{"compound": "α-cristobalite SiO2(101) surface with 4.9 single silanol groups per nm²", "system": "band of the antisymmetric Ge-O stretch of OH bonded to Ge (one mode per cell) at the reacting site after the step Ge-O-H* + HfCl4 → Ge-O-HfCl3* + HCl (earlier: GeCl4 binds at O-H and loses Cl as HCl, then H2O replaces the grafted group's Cl with OH, releasing HCl (three times)), supercell cross-section 1.6 nm²", "method": "r2SCAN+rVV10", "remark": "such values missed their lab check in r2SCAN+rVV10; the product may have lower forms", "harmonic wavenumber [cm^-1]": 780}
{"compound": "wurtzite gallium nitride", "system": "pair made of Ge on the Ga site and Mg on the Ga site (Ge_Ga–Mg_Ga), charge 0, C1 symmetry, local vibrational mode: the highest of 4, mostly of atoms other than the defect's Mg", "method": "PBEsol at r2SCAN's lattice", "remark": "may lie within the host's longitudinal optical band", "harmonic wavenumber [cm^-1]": 733}
{"compound": "otherwise clean Si(111)-2×2 with adatoms", "system": "loss peak (mostly the Ge-H stretch of GeH bonded to three Si) in the infrared difference spectrum (after less before, reacting groups only, field normal to the surface, 20 cm-1 line width) of the step H* + H* → H2(g) (at an adatom and the nearest rest atom (Si-H and Ge-H)), supercell cross-section 1.5 nm²", "method": "r2SCAN+rVV10", "remark": "the product may have lower forms", "harmonic wavenumber [cm^-1]": 2072}